Neutral interstitial zinc in strontium zincate (P3121, trigonal) (36-atom cell, from the pure elements) was studied in DFT-PBEsol, where its energy of formation equals 2.39 eV. Within PBEsol+D3, neutral antisite arsenic on the antimony sublattice (site 2 of 2) in As4Ga7PSb2 (C2, monoclinic) (28-atom cell, from the pure elements) (remark: doubtful: it includes the strain energy of another functional's geometry) is found to have an energy of formation of -0.52 eV. Within DFT-r2SCAN, a neutral K vacancy in KC2N2I (C2/m) (24-atom cell, from the pure elements) is found to have an energy of formation of 5.57 eV. Within r2SCAN-L, a neutral Ga vacancy (4-fold site) in Sr2MgAg4Ga3 (P-4m2) (30-atom cell, from the pure elements) (remark: doubtful: it includes the strain energy of another functional's geometry) is found to have an energy of formation of 1.22 eV. Within PET-OMat-S (machine-learned potential), a neutral Zn vacancy (site 5 of 8) in Zn8S3Te5 (Pm) (32-atom cell, from the pure elements) is found to have an energy of formation of 1.92 eV. A neutral missing tellurium atom (next to 6 Pb) in Pb3Se2SnTe2 (P4mm, tetragonal) (32-atom cell, from the pure elements) was studied in rVV10, where its energy of formation equals 1.90 eV. Within DFT-r2SCAN, a neutral Cd vacancy (site 1 of 2) in Cd3ZnS4 (Amm2) (32-atom cell, from the pure elements) is found to have an energy of formation of 4.41 eV. Within DFT-HSE06, a neutral missing indium atom (site 2 of 2) in I5In4Tl (C2/m, monoclinic) (30-atom cell, from the pure elements) (remark: doubtful: it includes the strain energy of another functional's geometry) is found to have an energy of formation of 0.60 eV.